ωB97M-V//ωB97X-D3(BJ) predicts that gaseous SiH2FI (name: fluoroiodosilane) has a Si 3p contribution to the orbital occupied by the extra electron at the optimized anion geometry of 44 %, an I 5p contribution to the orbital occupied by the extra electron at the optimized anion geometry of 25 %, a Si 3s contribution to the orbital occupied by the extra electron at the optimized anion geometry of 18 %, a F 2p contribution to the orbital occupied by the extra electron at the optimized anion geometry of 6 % and an RMS orbital radius of the additional electron in the relaxed negative ion of 2.1 Å.
ωB97M-V/SMD//B3LYP-D4 predicts that the second intermediate in the aqueous cleavage of the Si-Si bond of Si(OH)F2-SiH3 (a cluster model of silicon) by HF (3 further explicit waters, etchant at 1 mol/L, associative path; at this point: with the bond broken and a new group on the center) has an IAO charge on the central Si atom of 2.13 e and a leaving-silicon IAO charge of -0.17 e.